Computed values

At the r2SCAN level, Ru2RhNiAl4 [Pmm2] (uniaxial [100] strain of -1%) shows a resistivity ρ at 300 K of 5.1 μΩ-cm. At the PBEsol level, NiCu3 [Cmmm] shows a resistivity ρ at 300 K of 2.9 μΩ-cm. Measurements on Cu0.75Ni0.25 (alloy, Fm-3m) find a resistivity of 30.6 μΩ cm (polycrystal, 293 K, annealed, nominal composition). According to r2SCAN, Sc4InN2S [P-6m2] (on the lattice of Sc4InC2S) (remark: doubtful) has a resistivity ρ at 300 K of 39.3 μΩ-cm. According to r2SCAN, HfNi2Si2 [I4/mmm] has a resistivity ρ at 300 K of 12.1 μΩ-cm. At the r2SCAN level, YNi2Cu4 [I4/mmm] (at the lattice parameters of YNi2Zn4) shows a resistivity ρ at 300 K of 17.2 μΩ-cm. At the r2SCAN level, CaRuNiSi2 [I-4m2] shows a resistivity ρ at 300 K of 13.3 μΩ-cm. At the r2SCAN level, LaPtP [P63/mmc] shows a resistivity ρ at 300 K of 41.2 μΩ-cm. At the PBEsol level, Zr3AlCN [P-3m1] shows a resistivity ρ at 300 K of 70.2 μΩ-cm. At the r2SCAN level, RhCu2In [I-4m2] shows a resistivity ρ at 300 K of 7.5 μΩ-cm. According to PBEsol, LaSiAl [P6_3/mmc] has a resistivity ρ at 300 K of 28.6 μΩ-cm. According to r2SCAN, niobium germanium carbide MAX phase [P6_3/mmc] has a resistivity ρ at 300 K of 20.1 μΩ-cm. At the PBEsol level, Li2RhIn [F-43m] shows a resistivity ρ at 300 K of 7.9 μΩ-cm. According to PBEsol, BaSrCu2Zn2 [P-3m1] has a resistivity ρ at 300 K of 18.5 μΩ-cm. At the PBEsol level, Sc2Si [P-62m] (remark: doubtful) shows a resistivity ρ at 300 K of 118.8 μΩ-cm. According to PBEsol, MgLaY [Cmcm] has a resistivity ρ at 300 K of 91.7 μΩ-cm. According to PBEsol, ordered Ba0.5Sr0.5Cu [P4/mmm] has a resistivity ρ at 300 K of 33.6 μΩ-cm.